## Mo(CO)6 adsorbed on the clean Ir(111) surface, adsorbed as the whole molecule, 0.98 per square nanometre
r²SCAN+rVV10 results
remark: this method missed its lab check; at best metastable, as a reacted form is lower in r2SCAN+rVV10
binding energy to the surface (negative if bound): -3.40 eV

## heavily phosphorus-doped Si3Ge (P-4m2, doping concentration 7.5 × 10²⁰ cm⁻³, 2.08% of the Si sublattice), ordered alloy, periodic array of neutral dopants, site beside 4 Si, at the undoped r2SCAN lattice, site symmetry -42m, no spin-orbit coupling
TASK on r²SCAN geometries results
remark: not checked against measurements; another form is close in energy, and other methods may prefer it
EV(doped) − EV(undoped) with the host cores aligned: -0.062 eV
fraction of spectral weight preserved at the valence band edge: 99 %
projection of the VBM state onto P: 1.4 %
shift of the conduction band minimum on doping, referenced to the host atomic cores: -0.049 eV
CBM spectral weight: 100 %
fraction of the conduction band edge state on phosphorus: 1.2 %

## hydroxylated monoclinic HfO2(-111), with 2.3 terminal OH and 2.3 bridging OH per nm², band of the Hf-Cl stretch of Cl bonded to Hf (one mode per cell) at the reacting site after the step (O)2HfCl2* + H2O → (O)2HfCl(OH)* + HCl (earlier: HfCl4 binds at O-H and loses Cl as HCl, then the grafted group loses Cl as HCl to another O-H), 1.3 nm² cell
r²SCAN+rVV10 results
remark: the product may have lower forms
⟨d⟩ of the stretching bonds: 2.359 angstrom
Cartesian spring constant between the bonded atoms along the internuclear axis: 13.9 eV/Å²

## bare Cu(111), reaction HfCp(NMe2)3 → C11H22HfN3* + H* (by C-H scission; HfCp(NMe2)3 = (cyclopentadienyl)tris(dimethylamido)hafnium) at a full inhibitor layer of 1,3-dimethylimidazol-2-ylidene (bound by IMe → C5H7N2* + ½ H2; 3.4 per nm²), 1.48 nm² cell, gas at 10 Pa
transition-state theory on rev-vdW-DF2//r²SCAN+rVV10 results
remark: not checked against measurements; the inhibitors move aside, over an unknown barrier; with estimated vibrations
Arrhenius activation energy at 250 °C, relative to the adsorbed state: 1.82 eV
log10 of the rate constant from the adsorbed state in s⁻¹ at 250 °C: -4.8
lg of the reactive collision probability at the surface at 250 °C: -18.2

## Au (gold) in Fm-3m, Ru substituting for Au at the unstable stacking fault for 1/6[11-2] slip on (111)
PBEsol on r²SCAN geometries results
remark: not checked against measurements; this method finds another magnetic state
E_seg at the site nearest the fault plane, negative for binding: 0.178 eV
E_seg at the most stable site near the fault, negative for binding: 0.014 eV

## amorphous In-Zn oxide (In:Zn = 1:3), In atom (bonded to 5 O at 2.13 to 2.22 Å), defect-free, quenched sample 1
LAK on r²SCAN geometries results
remark: such values missed their lab check, which had only other elements; a learned potential made the glass
C_Q (e²qQ/h) of ¹¹⁵In: 203 MHz

## isolated neutral Tl–Tl atom pair, state: lowest found, energy reference: free atoms
scalar-relativistic MP2 results
remark: not checked against measurements; lacks spin-orbit coupling, which matters here
potential energy of interaction with the atoms 1.2 Å apart: 177.2 eV
potential energy of interaction with the atoms 1.3 Å apart: 116.4 eV
potential energy of interaction with the atoms 1.4 Å apart: 75.66 eV
potential energy of interaction with the atoms 1.5 Å apart: 49.03 eV
potential energy of interaction with the atoms 1.6 Å apart: 31.64 eV
potential energy of interaction with the atoms 1.8 Å apart: 12.76 eV

## decomposition of adsorbed C2H5 to adsorbed CH3 and adsorbed CH2 on N/Ti-terminated TiN(100)
RPBE//rev-vdW-DF2 results
barrier height from the adsorbed reactant to the transition state: 2.65 eV

## bare W(110), reaction Hf(NMe2)4 → C8H23HfN4* + H* (by C-H scission; Hf(NMe2)4 = tetrakis(dimethylamido)hafnium) at a full inhibitor layer of hexamethyldisilazane (bound by SiMe3(NHSiMe3) → Si2C6H18N* + ½ H2; 2.0 per nm²), 1.48 nm² cell
optB88-vdW//r²SCAN+rVV10 results
remark: not checked against measurements; a product has no bond to the surface, and might desorb; the inhibitors move aside, over an unknown barrier
E(adsorbed products) − E(separated reactants): -0.23 eV

## hydrolytic cleavage of the silicon–nitrogen bond of the SiCN model compound Si(CH3)(NH2)2-NHSiH3 by H3O⁺ in aqueous acid, with 3 extra explicit water molecules and 1 M etchant, via an associative route
ωB97M-V/SMD//B3LYP-D4 results
remark: this method missed its lab check
electronic energy of INT3 (adduct) relative to the separated reactants: -137.0 kJ/mol
E_elec rel. to isolated reactants (TS4, Si-N breaking): -117.0 kJ/mol
electronic energy of the product complex relative to the isolated reactants: -190.9 kJ/mol

## bare W(110) against SiOCH (modelled by methylated amorphous SiO2 with 2.8 Si-CH3 and 1.4 OH per nm²), initial uptake of pentakis(dimethylamido)tantalum after the inhibitor aniline (100 Pa; a layer with a one-molecule gap in each cell wherever it stays), P_prec = 10 Pa
transition-state theory on rev-vdW-DF2//r²SCAN+rVV10 (no better than guessing on published processes) results
remark: this method missed its lab check on sticking probabilities; first steps on ideal surfaces, not a film's selectivity; one patch of a glass that a learned potential made; the limits are for a further step that takes 1 s or no time; the slab may have a lower form; this approach missed its lab check on selectivity; uptake on SiOCH is rough; uptake on W(110) is rough
lower bound on log10 of the ratio of uptake rates, W(110) to SiOCH, at 150 °C: -9.4
lower bound on log10 of the ratio of uptake rates, W(110) to SiOCH, at 250 °C: -11.8
lower bound on log10 of the ratio of uptake rates, W(110) to SiOCH, at 350 °C: -13.3
log10(uptake rate on W(110) / uptake rate on SiOCH) at 150 °C, upper limit: -8.1
log10(uptake rate on W(110) / uptake rate on SiOCH) at 250 °C, upper limit: -8.5
log10(uptake rate on W(110) / uptake rate on SiOCH) at 350 °C, upper limit: -8.6

## amorphous SiO2 with 4.1 OH per nm², reaction O-H* + Ru(cymene)(chd) → O-Ru(chd)(cymene·H)* (Ru(cymene)(chd) = (1,3-cyclohexadiene)(p-cymene)ruthenium) at a full inhibitor layer of (dimethylamino)trimethylsilane (bound by SiMe3(NMe2) + H* → SiC3H9* + C2H7N; 2.8 per nm²), 1.45 nm² cell, gas at 10 Pa
transition-state theory on ωB97M-V//r²SCAN+rVV10 results
remark: not checked against measurements; from a constrained structure, not a true saddle; includes a rearrangement of the surface; one patch of a glass that a learned potential made; the final products' energy is unknown; the slab has a lower form; with estimated vibrations
log₁₀ of the net reaction rate per surface site (s⁻¹) at 150 °C, side reactions ignored: -51.2
log₁₀ of the net reaction rate per surface site (s⁻¹) at 250 °C, side reactions ignored: -41.9
log₁₀ of the net reaction rate per surface site (s⁻¹) at 350 °C, side reactions ignored: -35.6

## the reaction B2* → 2 B* on Ni-terminated δ-Ni2Si(100) (axes b < a < c)
rev-vdW-DF2 results
remark: the saddle has no imaginary mode on a rigid slab; the surface itself rearranges
stretched B–B distance of the dissociating bond in the transition state: 2.18 angstrom
net Bader charge of the adsorbate at the transition state: -0.70 e
E_ZPE(TS) − E_ZPE(IS): -0.06 eV

## graphite(0001) slab, one impact of a neutral 30 eV Ar atom, incident along the normal, on a line that passes 0.70 Å from C at the top and 0.72 Å from C at the top, slab at 0 K, at the moment of the greatest force on the projectile
r²SCAN molecular dynamics results
remark: one trajectory, not a mean
force acting on the projectile: 27.7 eV/Å
instantaneous distance of the projectile from the nearest carbon atom: 1.63 angstrom
depth of the incident particle beneath the highest host atom (negative when above): -1.14 angstrom
kinetic energy (KE) of the impinging particle: 9.65 eV

## CH2C(C)CH(ads) → CH2CCH(ads) + C(ads) on Ru(10-11)
harmonic transition-state theory on optB88-vdW//rev-vdW-DF2 results
remark: the same calculation in rev-vdW-DF2 missed its lab check on barriers
log10 of the rate constant of the forward reaction in s⁻¹ at 200 °C: 0.9
log10 of the rate constant of the forward reaction in s⁻¹ at 300 °C: 3.1
log10 of the rate constant of the forward reaction in s⁻¹ at 400 °C: 4.6
log10 of the reverse rate constant in s⁻¹ at 300 °C, per site at unit coverages: -3.8

## aqueous GeF3-SnH3 + F⁻ reaction (Ge–Sn cleavage, GeSn cluster model), with 3 extra explicit water molecules and 1 M etchant, via an associative route
r²SCAN-D4/SMD//B3LYP-D4 results
remark: this method missed its lab check
G(TS4) − G(separated reactants) for Ge–O bond formation at 25 °C: 93.7 kJ/mol
Gibbs energy of the fourth intermediate relative to the separated reactants (with the bond broken and a new group on the center, 25 °C): 52.2 kJ/mol
free energy at 25 °C of the 5th transition state, with 2 H transfers, taking the separated reactants as zero: 71.4 kJ/mol
relative Gibbs energy of the post-reaction complex (25 °C, separated reactants as zero): -12.9 kJ/mol

## HfZrO4 in Pc, interstitial B, an ordered alloy, in the lowest form on its migration path
DFT (r2SCAN) results
remark: a rival form or path lies close; not checked against measurements
trace of the relaxation volume tensor for q = -1, EF at the VBM: 7.1 Å3
defect relaxation volume in charge state -1 at EF = E_CBM: 5.0 Å3

## Cu2O(100) with 5.6 bridging OH per nm² (a model of copper's native oxide), reaction Ru(tmm)(CO)3 → Ru(tmm)(CO)2* + CO (Ru(tmm)(CO)3 = tricarbonyl(trimethylenemethane)ruthenium), 1.43 nm² cell
r²SCAN+rVV10 results
remark: the saddle may be that of another motion
Ru–O separation at the saddle point for the bond that forms: 2.87 angstrom
Ru–C separation at the saddle point for the bond that breaks: 3.21 angstrom
lower bound on the imaginary frequency along the reaction coordinate at the transition state: 31 cm^-1
ZPE correction to ETS (reference: separated reactants): -0.01 eV

## hcp Ru(0001) under a thin melt-quenched Ta layer, layer of 26 atoms per nm², mean of 2 samples, 101 Å² surface cell
r²SCAN + Boltzmann transport results
remark: this method missed its lab check; a learned potential made the layer; so thin a layer can crystallize, which makes the result depend on the cell
degree of diffuse electron scattering, 1 - p (0 when purely specular): 0.623
slope of film resistivity versus inverse thickness per surface, thick-film limit: 4.45 μΩ cm nm

## 4H-SiC (P63mc) with P on 0.781% of the C sites (3.8×10²⁰ cm⁻³), periodic array of neutral dopants, site beside 4 Si (quasi-cubic), at the undoped r2SCAN lattice, site symmetry 3m, no spin-orbit coupling
TASK on r²SCAN geometries results
remark: the same calculation in HSE06 missed its lab check; another form is close in energy, and other methods may prefer it
calculated ΔEg (undoped host, same electron density, jellium background): -0.010 eV
optical effective mass of the undoped host with the same number of electrons added in a jellium background: 0.390 m_0
unscreened free-carrier plasma energy of the undoped crystal with as many electrons and a uniform neutralising background: 1.16 eV

## gaseous AlF3(NH2Me)
PBE0-D3(BJ) results
Al-F bond distance, center to ligand: 1.657 angstrom
Al-N bond distance, center to ligand: 1.981 angstrom
IAO net atomic charge on the central aluminum atom: 1.63 e
QTAIM charge on the central Al: 2.56 e

## amorphous multicomponent oxide with In, Ga and Zn cations in a mole ratio of 1:1:2, Zn atom (neighbours O at 1.88, 1.88 and 2.09 Å; H at 1.72 Å; nearest metal In at 2.90 Å; 1.72 Å from the defect) at an O vacancy holding two H (charge +2; as one H on metal and a hydroxyl; the missing O was bonded to 3 In and 1 Zn; nearest metals Zn at 1.9 Å, In at 2.0 Å, In at 2.3 Å, In at 2.9 Å and Zn at 3.7 Å)
LAK on r²SCAN geometries results
remark: such values missed their lab check; a learned potential made the glass
QCC C_Q for Zn-67: -24.6 MHz
quadrupole asymmetry parameter η: 0.34

## O DB with two Hf back bonds near the amorphous HfO2/monolayer WSe2 interface, 1.1 angstroms inside the HfO2 (amorphous) from interface 1
r²SCAN+rVV10 results
remark: one site in one model; shallow levels aren't counted; a metastable neutral radical may be missing
charge state of lowest formation energy for EF from Ev to Ec of monolayer WSe2: -1 e

## P63mc 4H-SiC with 2.78% Ga occupancy of the Si sublattice (1.3×10²¹ cm⁻³), ordered neutral h-site dopants, 4 C neighbors, undoped-host lattice (r2SCAN), site sym. 3m, w/o SOC
DFT (r2SCAN) results
remark: not checked against measurements; another form is close in energy, and other methods may prefer it
valence band maximum relative to the Fermi level: 0.164 eV
conduction band edge energy measured from the Fermi level: 2.708 eV

## gas-phase reaction BF3(NHMe2) → BF3 + HNMe2
ωB97M(2)//PBE0-D3(BJ) results
remark: this method missed its lab check
enthalpy of bond dissociation at 298 K: 119.7 kJ/mol

## halite-type ZnO with magnesium replacing 50% of the host cations, fully relaxed Zn24Mg24O48 supercell, one special quasi-random structure
DFT-PBEsol results
remark: the same calculation in r2SCAN+rVV10 missed its lab check
energy difference from the wurtzite phase, E − E_wurtzite: -3.8 meV per formula unit

## amorphous multicomponent oxide with In, Ga and Zn cations in a mole ratio of 10:1:1, O atom (bonded to 4 In; 2.87 Å from the defect) at interstitial H (charge +1; as a hydroxyl; nearest metals Zn at 2.2 Å, In at 2.6 Å, In at 2.7 Å, In at 2.8 Å and In at 2.9 Å)
DFT (r2SCAN) results
remark: not checked against measurements; a learned potential made the glass; without the cell's charged background, about 0.2 eV higher per unit of positive charge; with the core hole its sign may differ
O 1s binding energy shift in the initial-state approximation, relative to the O mean in the pristine film: 0.04 eV
defect-induced initial-state shift in the O 1s binding energy of the same atom: 0.09 eV

## amorphous In-Ga mixed oxide with a molar In-to-Ga ratio of 1:1, In atom (bonded to 7 O; to 6 O without the defect; 3.77 Å from the defect) at an O vacancy holding one H (charge +1; as H on metal; the missing O was bonded to 3 In and 1 Ga; nearest metals Ga at 1.9 Å, In at 2.2 Å, In at 2.5 Å, In at 2.8 Å and In at 3.2 Å)
LAK on r²SCAN geometries results
remark: such values missed their lab check, which had only other elements; a learned potential made the glass
C_Q (e²qQ/h) of ¹¹⁵In: -218 MHz

## β-gallia, N interstitial, N↑ − N↓ equivalent to 0 μB at q = +3 and 1 μB at q = +2, higher-lying local minimum at q = +3
HISS results
remark: the same atoms are lower as another defect; such values missed their lab check
Eem for electron capture at q = +3 (vertical, if radiative): 1.91 eV
vertical optical ionization energy, electron to the conduction band, initial charge state +2: 5.38 eV

## aqueous equilibrium [Ce(H2O)8]³⁺ + Br⁻ ⇌ [CeBr(H2O)8]²⁺
PBE0-D3(BJ)/SMD//B3LYP-D4 with no outer waters results
remark: the same calculation in ωB97M-V/SMD missed its lab check; the method's mean absolute error on like measurements is 8.8 log units
log K for binding at 25 °C: 2.7

## reaction HCl* → Cl* + H* on Mo/Si-terminated tetragonal MoSi2(110)
r²SCAN+rVV10//rev-vdW-DF2 results
remark: the same calculation in rev-vdW-DF2 missed its lab check; the saddle is mainly another motion than the bond's breaking
barrier height from the adsorbed reactant to the transition state: 0.03 eV
ETS − E(gas-phase reactant): -0.52 eV

## gas-phase reaction Zn(OEt)2 + HF → ZnF(OEt) + EtOH
transition-state theory on r²SCAN-D4//PBE0-D3(BJ) results
remark: not checked against measurements; the saddle lies below the separated products; the reactants first form a complex; the barrier from the reactants' complex may be much higher
decadic logarithm of the rate per molecule (s⁻¹) at T = 400 °C with 100 Pa of the co-reactant: 6.8